Calculated properties

We ran hybrid DFT (HSE06) on beryllium occupying Ge or Si lattice sites at the interface of germanium on (001)-oriented silicon (2D concentration of 1.69×10¹⁴ atoms per cm²) and found that its ΔE_seg (bulk Si → interface) is -1.13 eV, its ΔE_seg (bulk Ge → interface) is 0.25 eV and its E(impurity in Ge) − E(impurity in Si) is -1.38 eV.
We ran r2SCAN+rVV10 with HSE06 band edges on Rh(111) on Sr2TiO4(001) (K2NiF4 structure) and found that its n-type barrier height is 1.10 eV.
When the Mo5Si3(101) (W5Si3 type)/Ag(001) interface is calculated with r2SCAN+rVV10, the separation work is 2.41 J/m^2, the metal–substrate work of adhesion W_a (not exceeding 2σ_metal) is 2.41 J/m^2, the wetting angle is 30 degrees and the interface spacing is 2.00 angstrom.
We ran r2SCAN+rVV10 on cubic YSe(100) with a tetragonal TiAlN2(001) [rock salt (100)] overlayer and found that its ideal work of separation (W_sep) is 1.30 J/m^2, its minimum atom–atom distance between film and substrate is 2.62 angstrom and its work function of TiAlN2 minus that of YSe is -1.00 eV.
When IrRu on amorphous HfSiO4 is calculated with r2SCAN with HSE06 band edges (remark: a learned potential made the glass; doubtful), the p-type barrier height is 4.015 eV.
When P42/nmc HfO2(101) on Pnnm InS(101) is calculated with r2SCAN+rVV10 with HSE06 band edges, the valence-band offset (HfO2 minus InS) is -2.86 eV and the conduction-band offset (HfO2 minus InS) is 1.56 eV.
When the Cd0.6875Mg0.3125S0.5Se0.5–ZnSe1−xTex (x = 0.6875) heterointerface, strained to InP (001) is calculated with HSE06 + SOC, the conduction-band offset (ZnSe0.3125Te0.6875 minus Cd0.6875Mg0.3125S0.5Se0.5) is 0.779 eV, the valence-band offset (Cd0.6875Mg0.3125S0.5Se0.5 minus ZnSe0.3125Te0.6875) is -1.184 eV, the calculated bandgap of Cd0.6875Mg0.3125S0.5Se0.5 is 2.259 eV and the calculated bandgap of ZnSe0.3125Te0.6875 is 1.854 eV.
We ran r2SCAN+rVV10 with HSE06 band edges on the rhombohedral B(01-12)/tetragonal SnO2(100) heterojunction and found that its valence-band offset (B minus SnO2) is 3.59 eV and its conduction-band offset (B minus SnO2) is 2.79 eV.